At the r2SCAN meta-GGA level, an O atom (bonded to 2 Ga and 2 Zn; 3.40 Å from the defect) at interstitial H (charge -1; as a hydroxyl; nearest metals Zn at 2.4 Å, Ga at 2.6 Å, In at 2.6 Å, In at 2.9 Å and Zn at 3.2 Å) in InGaZnO4 with an amorphous structure (remark: such values missed their lab check; a learned potential made the glass; it may ionize in a larger cell; metals trap two of the electrons, and in HSE06 such forms are almost never as stable as charge +1; includes a lasting rearrangement of the glass) shows a nuclear quadrupole coupling constant C_Q of ¹⁷O of 2.01 MHz and an asymmetry parameter of the nuclear quadrupole interaction of 0.53.